| Formula | Space group | Method | Remark | Enthalpy of mixing ΔH_mix from the I-4 end members Al5NP4 and Ga5NP4 [meV atom⁻¹] |
|---|---|---|---|---|
| Ga2Al3NP4 | P1 | DFT (LDA) | doubtful: it includes the strain energy of another functional's geometry | -22.04 |